First-principles data

We ran LDA on a (10-11) slab of hexagonal Cd1 N3 Ti4 (P6_3/mmc) and found that its surface energy γ is 2.16 J m⁻².